DFT results

r2SCAN+D3(BJ) run on AgBC4P2N2 (Cmm2, #35) finished: E_form = 0.61 eV atom⁻¹